Fe3CoNi12 in P4/mmm, no. 123 was studied in HSE06, where its density of states within about 0.4 eV of the Fermi level equals 0.212 states/eV per atom, its spin polarisation near the Fermi level equals -10.49 % and its largest spin moment on one atom equals 3.530 μB.
Fe6CoNi5 in P2/m, no. 10 (under 9 GPa) was studied in GGA-PBEsol, where its density of states within about 0.4 eV of the Fermi level equals 0.998 states/eV per atom, its spin polarisation near the Fermi level equals -7.86 % and its largest spin moment on one atom equals 2.438 μB.
Within GGA-PBEsol, HfCrNi6 in Pmm2, no. 25 is found to have a density of states within about 0.4 eV of the Fermi level of 0.974 states/eV per atom and a largest spin moment on one atom of 1.476 μB.
YRu4Si6 in I-42m, no. 121 (uniaxial [110] strain of -4.5%) was studied in GGA-PBEsol, where its density of states within about 0.4 eV of the Fermi level equals 0.347 states/eV per atom, its energy relative to the unstrained cell equals 22.85 meV/atom and its uniaxial stress, positive in tension equals -10.32 GPa.